HgZn2Au6Pt3 (space group Cmm2) was studied in r²SCAN+D3(BJ), where its mean density of states in a window of roughly ±0.4 eV centred on EF equals 0.288 states/eV per atom and its mixing enthalpy with respect to P4mm PtAu2Zn and P4mm PtAu2Hg equals 21.00 meV per atom.
Within PBEsol, Hf4ZnSnC2 (space group P-6m2) is found to have a resistivity ρ at 300 K of 24.7 μΩ·cm.
GaSrN (space group P4/nmm) was studied in PBEsol, where its resistivity ρ at 300 K equals 28.6 μΩ·cm.
Within PBEsol, TaHf3C4 (space group P4/mmm) is found to have a resistivity ρ at 300 K of 15.8 μΩ·cm.
W2TiO8 (space group P-3m1) (on the lattice of HfW2O8) was studied in PET-OMat-S+D3(BJ) (machine-learned potential), where its lowest ω_opt(Γ) (< 0 if imaginary) equals 58.65 1/cm.
manganese fluorotitanate (space group Fm-3m) was studied in PBEsol, where its E_form equals -3.02 eV atom⁻¹.
ZnBiAsO (space group R-3m) was studied in LDA, where its theoretical band gap Eg equals 0.00 eV.
Within rVV10, Hf2Te2SeS7 (space group P1) is found to have a theoretical band gap Eg of 0.87 eV.